intermetallic NbCu (space group No. 123) / r2SCAN / lowest q = 0 optical phonon frequency ν_opt (minus sign if imaginary) 179.8 cm-1
BaAgF6 (barium silver fluoride) (space group No. 166) / PET-MAD-S 1.6 (machine-learned potential) / lowest q = 0 optical phonon frequency ν_opt (minus sign if imaginary) -61.94 cm-1